additional cobalt atom in the amorphous La2Hf2O7 matrix, charge q = -1, EF − E_VBM = Eg/2, mean of the per-cell minimum-energy sites by PBEsol on r2SCAN geometries (remark: not checked against measurements; a learned potential made the glass) → solution energy (against bulk Co) 3.10 eV, solution energy (against a free Co atom) -2.72 eV
hexagonal molybdenum monocarbide [P-6m2], manganese substitutional on molybdenum (Mn_Mo) by PBEsol on r2SCAN geometries (remark: not checked against measurements) → solution energy (against bulk Mn and bulk Mo) 0.93 eV
additional molybdenum atom in the amorphous Y2O3 matrix, charge q = +5, EF − E_VBM = Eg/2, mean of the per-cell minimum-energy sites by HSE06 on r2SCAN geometries (remark: not checked against measurements; a learned potential made the glass; the glass settled further in some cells) → solution energy (against a free Mo atom) -4.64 eV
tetragonal Nb4N3 (niobium nitride) [I4/mmm], manganese substitutional on nitrogen (Mn_N), energetically preferred site among the inequivalent ones by PBEsol on r2SCAN geometries (remark: not checked against measurements) → solution energy (against bulk Mn and N2) 6.28 eV
an extra Ge atom in amorphous Ta2O5, charge +1, Fermi level at mid-gap, mean over cells' lowest sites by DFT-r2SCAN (remark: not checked against measurements; a learned potential made the glass; charge or spin leaves the guest in some cells) → solution energy (against bulk Ge) 0.77 eV, solution energy (against a free Ge atom) -3.11 eV
Ti2AlN [P63/mmc], C trapped at a vacancy of Ti, C next to 3 Al and 3 Ti, including the vacancy's formation, C taken from diamond, removed Ti referred to the pure element by r2SCAN+rVV10 on rescaled r2SCAN geometries (remark: not checked against measurements; a site further from the vacancy may bind it more) → solution energy (without zero-point energy) 4.82 eV
amorphous phase of As2Se3, one He atom, lowest-energy interstitial site of one cell, centre 2.81 Å from the nearest pristine host atom, shortest contact with the host He···Se 3.12 Å by r2SCAN+rVV10 (remark: not checked against measurements; a learned potential made the glass) → solution energy (from the free gas, negative if bound) 0.04 eV, zero-point correction to the solution energy 0.03 eV
hexagonal tungsten monocarbide [P-6m2], palladium at an interstitial site (Pd_i) by DFT-r2SCAN (remark: not checked against measurements) → solution energy (against bulk Pd) 11.58 eV
hexagonal vanadium(III) nitride [P-6m2], iridium substitutional on nitrogen (Ir_N), chemical potentials bounded by the elemental phases or spontaneous vacancy formation, competing compounds not considered by DFT-r2SCAN (remark: not checked against measurements; may not be converged with the cell's size) → solution energy (V-rich, Ir from bulk Ir) 7.36 eV, solution energy (N-rich, Ir from bulk Ir) 10.07 eV
AuAl2 [Fm-3m], Bi-for-Al substitution by DFT-r2SCAN (remark: not checked against measurements) → solution energy (against bulk Bi and bulk Al) 1.99 eV
additional molybdenum atom in the amorphous Hf2Si2O5N2 matrix, charge q = +5, EF − E_VBM = Eg/2, mean of the per-cell minimum-energy sites by HSE06 on r2SCAN geometries (remark: not checked against measurements; a learned potential made the glass) → solution energy (against a free Mo atom) -0.77 eV
cubic tantalum(IV) carbide [Fm-3m], lanthanum substitutional on tantalum (La_Ta) by RPBE on r2SCAN geometries (remark: not checked against measurements) → solution energy (against bulk La and bulk Ta) 3.93 eV